{"compound": "tetragonal Fe4TiSi3", "space_group": "#123", "system": "P_Si (site 1 of 3), 1-in-12 replacement", "method": "HSE", "calculated largest energy gap near the Fermi level [eV]": 0.887, "calculated E_gap (HOMO-LUMO) [eV]": 0.000}
{"compound": "cubic perovskite cesium strontium fluoride", "system": "S_F, 1-in-21 replacement", "method": "HSE", "calculated largest energy gap near the Fermi level [eV]": 3.736, "calculated E_gap (HOMO-LUMO) [eV]": 1.991, "net spin magnetization integrated over the cell [μ_B]": 1}